First-principles data

crystal & case & functional & remark & energy relative to the polar Pca21 phase [meV per formula unit] \\
\hline
monoclinic HfO2, space group P21/c, doped with ytterbium (12.5% of cation sites) and containing 3.12% compensating oxygen vacancies & stress-free, one quasi-random Hf28Yb4O62 cell & HSE06 on r2SCAN+rVV10 geometries & not checked against measurements & -49.0 \\
ZrO2 + 6.25 at.% Ga (cation basis), orthorhombic Pbca, antipolar, with 1.56% of O sites empty to balance the dopant charge & stress-free, one quasi-random Zr30Ga2O63 cell & DFT (PBEsol) & not checked against measurements & 4.6 \\
P42/nmc-phase ZrO2 whose cation sites are 6.25% Sm and whose O sites are 1.56% vacant, the vacancies compensating the dopant & stress-free, one quasi-random Zr30Sm2O63 cell & r2SCAN meta-GGA & the same calculation in r2SCAN+rVV10 missed its lab check & 4.2 \\
tetragonal (P42/nmc) ZrO2 with Ba on 9.38% of the cation sites and compensating vacancies on 4.69% of the O sites & stress-free, one quasi-random Zr29Ba3O61 cell & HSE06 on r2SCAN+rVV10 geometries & the same calculation in r2SCAN+rVV10 missed its lab check; the polar phase is strongly distorted; the tetragonal cell is distorted, and is tetragonal only on average & -48.6 \\